Task: estimate the r²SCAN + T-matrix and Boltzmann transport result for C on the Al site in 2H-aluminum nitride (neutral, 1 unpaired electron, C relaxed off the site, 1e20 defects/cm³, averaged over directions) (remark: this method missed its lab check; leaves out scattering by the defect's spin or reorientation).
Answer: κ_lat(200 K) 320 W m-1 K-1, κ_lat(400 K) 145 W m-1 K-1 and κ_lat(600 K) 97.2 W m-1 K-1

Task: estimate the r²SCAN + T-matrix and Boltzmann transport result for Be at a substitutional site in diamond (carbon) (charge -2, no free-carrier scattering, 1e20 defects/cm³) (remark: this method missed its lab check on dopants that give free carriers).
Answer: κ_lat(200 K) 2840 W m-1 K-1, κ_lat(400 K) 967 W m-1 K-1 and κ_lat(600 K) 682 W m-1 K-1

Q: What does PBEsol (partly with r²SCAN force constants) + T-matrix and Boltzmann transport give for Sb on the B site in cubic boron phosphide (neutral, 1e20 defects/cm³) (remark: the same calculation in r2SCAN missed its lab check; rough, as its electronic state depends on the k-points)?
A: The κ_lat(200 K) is 169 W m-1 K-1, the κ_lat(400 K) is 107 W m-1 K-1 and the κ_lat(600 K) is 83.6 W m-1 K-1.

Task: estimate the HSE06 (partly with r²SCAN force constants) + T-matrix and Boltzmann transport result for Ba on the Si site in 4H-silicon carbide [P63mc] (4H polytype, quasi-cubic (k) Si site, charge -2, no free-carrier scattering, 1e20 defects/cm³, averaged over directions) (remark: the same calculation in r2SCAN missed its lab check on dopants that give free carriers; the defect's scattering is probably a little low; from a small supercell, whose images affect the defect strongly).
Answer: κ_lat(200 K) 172 W m-1 K-1, κ_lat(400 K) 105 W m-1 K-1 and κ_lat(600 K) 80.1 W m-1 K-1

Q: What does r²SCAN + T-matrix and Boltzmann transport give for a vacancy on O's site in monoclinic ZrO2 [P21/c] (fourfold O site, charge +2, no free-carrier scattering, 1e20 defects/cm³, averaged over directions) (remark: this method missed its lab check on dopants that give free carriers; the defect's scattering is probably a little low; the host's anharmonic force constants fit less well than usual; a lower structure may have been missed; this charge state may not be the stable one)?
A: The κ_lat(200 K) is 13.0 W m-1 K-1, the κ_lat(400 K) is 7.01 W m-1 K-1 and the κ_lat(600 K) is 5.04 W m-1 K-1.

Q: What does r²SCAN + T-matrix and Boltzmann transport give for N on the O site in monoclinic gallium(III) oxide (threefold (two tetrahedral Ga neighbors) O site, neutral, 1 unpaired electron, 1e20 defects/cm³, averaged over directions) (remark: this method missed its lab check; leaves out scattering by the defect's spin or reorientation)?
A: The κ_lat(200 K) is 30.9 W m-1 K-1, the κ_lat(400 K) is 13.2 W m-1 K-1 and the κ_lat(600 K) is 8.49 W m-1 K-1.

Task: estimate the HSE06 (partly with r²SCAN force constants) + T-matrix and Boltzmann transport result for H on the As site in zinc blende gallium arsenide (neutral, H relaxed off the site, like an interstitial beside a vacancy, 1e20 defects/cm³) (remark: the same calculation in r2SCAN missed its lab check; from a small supercell, whose images affect the defect strongly; rough, as an atom is too loosely held to be harmonic).
Answer: κ_lat(200 K) 16.9 W m-1 K-1, κ_lat(400 K) 11.4 W m-1 K-1 and κ_lat(600 K) 8.83 W m-1 K-1

Task: estimate the r²SCAN + T-matrix and Boltzmann transport result for Ta at a substitutional site in germanium-I (charge -1, 2 unpaired electrons, no free-carrier scattering, 1e20 defects/cm³) (remark: this method missed its lab check on dopants that give free carriers; leaves out scattering by the defect's spin or reorientation).
Answer: κ_lat(200 K) 46.6 W m-1 K-1, κ_lat(400 K) 27.0 W m-1 K-1 and κ_lat(600 K) 19.1 W m-1 K-1

Task: estimate the PBEsol (partly with r²SCAN force constants) + T-matrix and Boltzmann transport result for H on the N site in c-boron nitride (charge -2, H relaxed off the site, like an interstitial beside a vacancy, no free-carrier scattering, 1e20 defects/cm³) (remark: the same calculation in r2SCAN missed its lab check on dopants that give free carriers; the defect's scattering is probably a little low; from a small supercell, whose images affect the defect strongly; rough, as a distortion around the defect is nearly unstable).
Answer: κ_lat(200 K) 600 W m-1 K-1, κ_lat(400 K) 288 W m-1 K-1 and κ_lat(600 K) 238 W m-1 K-1

Q: What does HSE06 (partly with r²SCAN force constants) + T-matrix and Boltzmann transport give for W on Ga's site in zinc-blende GaP [F-43m] (charge +1, 2 unpaired electrons, no free-carrier scattering, 1e20 defects/cm³) (remark: the same calculation in r2SCAN missed its lab check on dopants that give free carriers; the defect's scattering is probably a little low; leaves out scattering by the defect's spin or reorientation; from a small supercell, whose images affect the defect strongly)?
A: The κ_lat(200 K) is 52.4 W m-1 K-1, the κ_lat(400 K) is 29.9 W m-1 K-1 and the κ_lat(600 K) is 21.8 W m-1 K-1.

Task: estimate the r²SCAN + T-matrix and Boltzmann transport result for H on N's site in wurtzite InN [P63mc] (charge +2, no free-carrier scattering, 1e20 defects/cm³, averaged over directions) (remark: this method missed its lab check on dopants that give free carriers; the defect's scattering is probably a little low; rough, as an atom is too loosely held to be harmonic).
Answer: κ_lat(200 K) 51.7 W m-1 K-1, κ_lat(400 K) 31.9 W m-1 K-1 and κ_lat(600 K) 23.6 W m-1 K-1

Q: What does PBEsol (partly with r²SCAN force constants) + T-matrix and Boltzmann transport give for interstitial H in indium gallium zinc oxide [R3m] (ordered model, charge +1, no free-carrier scattering, 1e20 defects/cm³, averaged over directions) (remark: the same calculation in r2SCAN missed its lab check on dopants that give free carriers; the defect's scattering is probably a little low; the real, disordered material conducts heat much less well; rough, as an atom is too loosely held to be harmonic)?
A: The κ_lat(200 K) is 25.8 W m-1 K-1, the κ_lat(400 K) is 12.5 W m-1 K-1 and the κ_lat(600 K) is 8.36 W m-1 K-1.

Task: estimate the PBEsol (partly with r²SCAN force constants) + T-matrix and Boltzmann transport result for Be on the Al site in B3 aluminum phosphide (charge -1, no free-carrier scattering, 1e20 defects/cm³) (remark: the same calculation in r2SCAN missed its lab check on dopants that give free carriers; the defect's scattering is probably a little low).
Answer: κ_lat(200 K) 113 W m-1 K-1, κ_lat(400 K) 49.1 W m-1 K-1 and κ_lat(600 K) 31.0 W m-1 K-1

Task: estimate the PBEsol (partly with r²SCAN force constants) + T-matrix and Boltzmann transport result for Sb on the Si site in zinc blende Ge0.5Si0.5 (ordered model, charge +1, no free-carrier scattering, 1e20 defects/cm³) (remark: the same calculation in r2SCAN missed its lab check on dopants that give free carriers; the real, disordered material conducts heat much less well).
Answer: κ_lat(200 K) 68.9 W m-1 K-1, κ_lat(400 K) 39.0 W m-1 K-1 and κ_lat(600 K) 28.0 W m-1 K-1

Task: estimate the r²SCAN + T-matrix and Boltzmann transport result for C on the In site in zinc blende indium arsenide (charge +1, no free-carrier scattering, 1e20 defects/cm³) (remark: this method missed its lab check on dopants that give free carriers; the defect's scattering is probably a little low; the host's gap nearly or wholly closes in this functional).
Answer: κ_lat(200 K) 20.7 W m-1 K-1, κ_lat(400 K) 11.3 W m-1 K-1 and κ_lat(600 K) 7.60 W m-1 K-1

Q: What does PBEsol (partly with r²SCAN force constants) + T-matrix and Boltzmann transport give for Al on the Ga site in wurtzite gallium nitride (neutral, 1e20 defects/cm³, averaged over directions) (remark: the same calculation in r2SCAN missed its lab check)?
A: The κ_lat(200 K) is 269 W m-1 K-1, the κ_lat(400 K) is 120 W m-1 K-1 and the κ_lat(600 K) is 78.6 W m-1 K-1.

Q: What does HSE06 (partly with r²SCAN force constants) + T-matrix and Boltzmann transport give for Ga on the Al site in α-aluminum oxide (charge -2, Ga relaxed off the site, no free-carrier scattering, 1e20 defects/cm³, averaged over directions) (remark: the same calculation in r2SCAN missed its lab check on dopants that give free carriers; the defect's scattering is probably a little low; may not be converged in the phonon mesh)?
A: The κ_lat(200 K) is 40.4 W m-1 K-1, the κ_lat(400 K) is 19.4 W m-1 K-1 and the κ_lat(600 K) is 13.6 W m-1 K-1.

Q: What does PBEsol (partly with r²SCAN force constants) + T-matrix and Boltzmann transport give for a vacancy on In's site in c-indium(III) oxide (S6-symmetric In site, charge -3, no free-carrier scattering, 1e20 defects/cm³) (remark: the same calculation in r2SCAN missed its lab check on dopants that give free carriers; the defect's scattering is probably a little low; a lower structure may have been missed; this charge state may not be the stable one)?
A: The κ_lat(200 K) is 12.5 W m-1 K-1, the κ_lat(400 K) is 6.93 W m-1 K-1 and the κ_lat(600 K) is 5.04 W m-1 K-1.

Q: What does PBEsol (partly with r²SCAN force constants) + T-matrix and Boltzmann transport give for Ni on the Zn site in wurtzite zinc oxide [P63mc] (charge +1, 3 unpaired electrons, no free-carrier scattering, 1e20 defects/cm³, averaged over directions) (remark: the same calculation in r2SCAN missed its lab check on dopants that give free carriers; the defect's scattering is probably a little low; leaves out scattering by the defect's spin or reorientation)?
A: The κ_lat(200 K) is 71.7 W m-1 K-1, the κ_lat(400 K) is 30.2 W m-1 K-1 and the κ_lat(600 K) is 18.1 W m-1 K-1.

Task: estimate the r²SCAN + T-matrix and Boltzmann transport result for Ga on B's site in cubic BAs [F-43m] (neutral, 1e20 defects/cm³) (remark: this method missed its lab check).
Answer: κ_lat(200 K) 234 W m-1 K-1, κ_lat(400 K) 147 W m-1 K-1 and κ_lat(600 K) 114 W m-1 K-1

Task: estimate the HSE06 (partly with r²SCAN force constants) + T-matrix and Boltzmann transport result for Na on the Si site in β-silicon nitride (charge -3, no free-carrier scattering, 1e20 defects/cm³, averaged over directions) (remark: the same calculation in r2SCAN missed its lab check on dopants that give free carriers; the defect's scattering is probably a little low; this method makes the pure crystal's conductivity far too high).
Answer: κ_lat(200 K) 88.7 W m-1 K-1, κ_lat(400 K) 53.1 W m-1 K-1 and κ_lat(600 K) 40.0 W m-1 K-1

Q: What does PBEsol (partly with r²SCAN force constants) + T-matrix and Boltzmann transport give for O on the As site in zinc blende aluminum arsenide [F-43m] (charge +1, O relaxed off the site, no free-carrier scattering, 1e20 defects/cm³) (remark: the same calculation in r2SCAN missed its lab check on dopants that give free carriers; the defect's scattering is probably a little low)?
A: The κ_lat(200 K) is 35.6 W m-1 K-1, the κ_lat(400 K) is 21.4 W m-1 K-1 and the κ_lat(600 K) is 15.7 W m-1 K-1.

Q: What does PBEsol (partly with r²SCAN force constants) + T-matrix and Boltzmann transport give for P on the O site in alpha-beryllium oxide (neutral, 1 unpaired electron, 1e20 defects/cm³, averaged over directions) (remark: the same calculation in r2SCAN missed its lab check; leaves out scattering by the defect's spin or reorientation; the change in the bonds probably reaches beyond the atoms calculated; from a small supercell, whose images affect the defect strongly; rough, as an atom is too loosely held to be harmonic)?
A: The κ_lat(200 K) is 133 W m-1 K-1, the κ_lat(400 K) is 110 W m-1 K-1 and the κ_lat(600 K) is 84.4 W m-1 K-1.

Q: What does r²SCAN + T-matrix and Boltzmann transport give for I at a substitutional site in c-silicon (charge +1, no free-carrier scattering, 1e20 defects/cm³) (remark: this method missed its lab check on dopants that give free carriers; rough, as its electronic state depends on the k-points)?
A: The κ_lat(200 K) is 74.3 W m-1 K-1, the κ_lat(400 K) is 46.0 W m-1 K-1 and the κ_lat(600 K) is 34.3 W m-1 K-1.

Task: estimate the r²SCAN + T-matrix and Boltzmann transport result for C on the Sb site in cubic gallium antimonide (charge -1, no free-carrier scattering, 1e20 defects/cm³) (remark: this method missed its lab check on dopants that give free carriers; the defect's scattering is probably a little low).
Answer: κ_lat(200 K) 29.7 W m-1 K-1, κ_lat(400 K) 16.9 W m-1 K-1 and κ_lat(600 K) 11.6 W m-1 K-1

Q: What does r²SCAN + T-matrix and Boltzmann transport give for Li on the Mg site in rock salt magnesium oxide (charge -1, no free-carrier scattering, 1e20 defects/cm³) (remark: this method missed its lab check on dopants that give free carriers; the defect's scattering is probably a little low)?
A: The κ_lat(200 K) is 78.4 W m-1 K-1, the κ_lat(400 K) is 35.9 W m-1 K-1 and the κ_lat(600 K) is 22.8 W m-1 K-1.

Q: What does HSE06 (partly with r²SCAN force constants) + T-matrix and Boltzmann transport give for Be on the In site in zinc blende indium phosphide [F-43m] (charge -1, no free-carrier scattering, 1e20 defects/cm³) (remark: the same calculation in r2SCAN missed its lab check on dopants that give free carriers; the defect's scattering is probably a little low)?
A: The κ_lat(200 K) is 45.9 W m-1 K-1, the κ_lat(400 K) is 26.3 W m-1 K-1 and the κ_lat(600 K) is 18.2 W m-1 K-1.